Calculated properties

Mg_In with added H near the a-HfO2/a-In2O3 interface, 3.0 Å deep in a-In2O3, measured from interface 1 | r²SCAN (remark: one site in one model; includes a wider rearrangement of the stack; its depth differs with its charge; not checked against measurements) | hydrogen binding energy with respect to interstitial H 4.9 Å into amorphous In2O3 (positive = bound), Fermi level at the valence-band maximum of amorphous In2O3: 0.04 eV